## Na2SbInTe4 in P2/m
r2SCAN results
mean distance from the Sb site to its 6 nearest neighbours: 3.075 Å